Calculations on ordered AgCl0.25I0.75 in #156 (under +1.5% shear between [1-100] and [0001]) with PBE+D3(BJ) yield a nearest-neighbor distance averaged over all atoms of 2.779 Å, a shortest I nearest-neighbour distance of 2.815 Å and a distance from I to its farthest first-shell neighbor of 2.934 Å.
Calculations on Ca2VN3 in #15 (under biaxial strain of +2.25% in the (001) plane, other dimensions fixed) with DFT-PBEsol yield a nearest-neighbor distance averaged over all atoms of 2.004 Å, a shortest V nearest-neighbour distance of 1.746 Å and a distance from V to its farthest first-shell neighbor of 1.863 Å.
Calculations on MgCuP in #62 (under +1.8% shear between [001] and [010]) with DFT-PBE yield a nearest-neighbor distance averaged over all atoms of 2.470 Å, a shortest Cu nearest-neighbour distance of 2.406 Å and a distance from Cu to its farthest first-shell neighbor of 2.477 Å.
With DFT-PBEsol, we obtain for In4Al3P3As4 in #160 (under biaxial strain of +1% in the (0001) plane, other dimensions fixed) a nearest-neighbor distance averaged over all atoms of 2.481 Å, a shortest As nearest-neighbour distance of 2.516 Å and a distance from As to its farthest first-shell neighbor of 2.646 Å.
With DFT-PBE, we obtain for anatase vanadium dioxide (same cell size and shape as NbO2) a nearest-neighbor distance averaged over all atoms of 1.863 Å and a mean distance d_avg of the 6 nearest atoms from the V site of 1.986 Å.
With DFT-PBEsol, we obtain for CrAl2N3 in #59 (same cell size and shape as TiAl2N3) a nearest-neighbor distance averaged over all atoms of 2.039 Å and a mean distance d_avg of the 6 nearest atoms from the Cr site of 2.075 Å.
Calculations on AuAg3In4 in #156 (under uniaxial strain of +2.4% in the [0001] direction, other dimensions fixed) with DFT-PBEsol yield a nearest-neighbor distance averaged over all atoms of 2.906 Å, a shortest In nearest-neighbour distance of 2.891 Å and a distance from In to its farthest first-shell neighbor of 3.338 Å.
With DFT-PBE, we obtain for SrAg2 in Imma (+3% biaxial strain in the (001) plane, other dimensions held) a nearest-neighbor distance averaged over all atoms of 3.057 Å, a shortest Sr nearest-neighbour distance of 3.420 Å and a distance from Sr to its farthest first-shell neighbor of 4.351 Å.
Calculations on Ba2Fe4S3Se3 in Amm2 (+4.5% shear strain between [010] and [001]) with DFT-PBEsol (remark: doubtful) yield a nearest-neighbor distance averaged over all atoms of 2.359 Å, a shortest S nearest-neighbour distance of 2.138 Å and a distance from S to its farthest first-shell neighbor of 2.156 Å.
With DFT-PBEsol, we obtain for wurtzite HgTe in P63mc (on the lattice of CdTe) a nearest-neighbor distance averaged over all atoms of 2.811 Å and a mean distance d_avg of the 4 nearest atoms from the Hg site of 2.812 Å.
Calculations on nickel oxide (NiO) in #225 (under biaxial strain of +1.5% in the (001) plane, other dimensions fixed) with rev-vdW-DF2 (remark: not the ground state) yield a nearest-neighbor distance averaged over all atoms of 2.076 Å, a shortest Ni nearest-neighbour distance of 2.076 Å and a distance from Ni to its farthest first-shell neighbor of 2.107 Å.
With DFT-PBE, we obtain for ordered W0.5Mo0.5N in #156 (under uniaxial strain of +1% in the [11-20] direction, other dimensions fixed) a nearest-neighbor distance averaged over all atoms of 1.999 Å, a shortest Mo nearest-neighbour distance of 2.009 Å and a distance from Mo to its farthest first-shell neighbor of 2.065 Å.